## monoclinic KRbSb2S4 [C2, No. 5]
SG4 results
heat of formation: -0.68 eV/atom

## W3MoAl2C2 [P3m1]
DFT-r2SCAN results
heat of formation: -0.05 eV/atom

## hexagonal Ta3ZnB8 [P6/mmm, No. 191]
DFT-PBEsol results
heat of formation: -0.47 eV/atom

## tetragonal SnNI [P4/nmm, No. 129]
optB88-vdW results
heat of formation: 0.15 eV/atom